{"compound": "tetragonal Cr2CoIr", "space_group": "I4/mmm, No. 139", "method": "r2SCAN", "largest spin moment within a sphere [μB]": 2.63}